Simulation summary

| Formula | Symmetry | Theory | Remark | Volume [Å³/atom] |
|---|---|---|---|---|
| La$_{5}$YAs$_{6}$ | C2/m | GGA-PBEsol | - | 28 |
| Co$_{3}$Al | I4/mmm | r²SCAN | - | 11 |
| Pt6Ir4AlCo | Amm2 | N12 | not the ground state | 14 |
| V$_{3}$Se$_{2}$ | I4/mmm | r2SCAN+D3(BJ) | - | 16 |